First-principles data

Sn5SSe3Te [R3m], +1.5% uniaxial strain along [0001]
functional: SevenNet-l3i5 (machine-learned potential)
atomic volume: 28.6 Å³/atom